HfB2 (P6/mmm), AlB2-type structure, in tension along [0001], other stresses relaxed by r²SCAN → Hf-B bond length (most elongated bond of this type) under a tensile strain of 0% 2.512 Å, Hf-B bond length (most elongated bond of this type) under a tensile strain of 1% 2.522 Å, Hf-B bond length (most elongated bond of this type) under a tensile strain of 2.5% 2.537 Å, Hf-B bond length (most elongated bond of this type) under a tensile strain of 5% 2.563 Å, Hf-B bond length (most elongated bond of this type) under a tensile strain of 7.5% 2.590 Å, Hf-B bond length (most elongated bond of this type) under a tensile strain of 10% 2.618 Å